| Compound | Symmetry | System | Functional | Remark | Result |
|---|---|---|---|---|---|
| ZnInGaO4 | R3m | substitutional W impurity at the Zn site, ordered cell, q = +4, no phonon-electron scattering, isotropic average | PBEsol (partly with r²SCAN force constants) + T-matrix and Boltzmann transport | the same calculation in r2SCAN missed its lab check on dopants that give free carriers; the defect's scattering is probably a little low; the real, disordered material conducts heat much less well | lattice contribution to the thermal conductivity at 300 K with 1 × 10¹⁷ defects per cm³ 23.2 W/mK; lattice thermal conductivity at 300 K for a defect concentration of 1 × 10¹⁸ cm⁻³ 22.9 W/mK; phonon thermal conductivity at 300 K and a defect density of 1 × 10¹⁹ cm⁻³ 21.0 W/mK; κ_L at 300 K with 1 × 10²⁰ defects/cm³ 14.3 W/mK; κ_lat(300 K) at a defect concentration of 1×10²¹ cm⁻³ 6.74 W/mK |
| α-Al2O3 | - | substitutional vanadium impurity at the Al site, q = -1, S = 3/2, n_def = 1×10²⁰ cm⁻³, without phonon–carrier scattering, orientational average | PBEsol (partly with r²SCAN force constants) + T-matrix and Boltzmann transport | the same calculation in r2SCAN missed its lab check on dopants that give free carriers; leaves out scattering by the defect's spin or reorientation | phonon thermal conductivity at 300 K with the defect's mass mismatch but unchanged force constants 34.4 W/mK |
| 3C-SiC | F-43m | B on Si's site, charge -1, no free-carrier scattering | PBEsol (partly with r²SCAN force constants) + T-matrix and Boltzmann transport | the same calculation in r2SCAN missed its lab check on dopants that give free carriers; the defect's scattering is probably a little low | lattice contribution to the thermal conductivity at 300 K with 1 × 10¹⁷ defects per cm³ 483 W/mK; lattice thermal conductivity at 300 K for a defect concentration of 1 × 10¹⁸ cm⁻³ 481 W/mK; phonon thermal conductivity at 300 K and a defect density of 1 × 10¹⁹ cm⁻³ 469 W/mK; κ_L at 300 K with 1 × 10²⁰ defects/cm³ 392 W/mK; κ_lat(300 K) at a defect concentration of 1×10²¹ cm⁻³ 228 W/mK |
| rock salt MgO | - | substitutional C impurity at the O site, 1E20 defects/cm3 of charge +4, C shifted off its lattice site (interstitial-like, adjacent vacancy), phonon scattering by carriers not included | HSE06 (partly with r²SCAN force constants) + T-matrix and Boltzmann transport | the same calculation in r2SCAN missed its lab check on dopants that give free carriers; the defect's scattering is probably a little low | lattice thermal conductivity at 300 K with defect scattering from force-constant changes only 32.9 W/mK |